Formula, Space group, Functional, Average LO phonon energy [meV]
Y5AgS8, "I-4, no. 82", r²SCAN, 34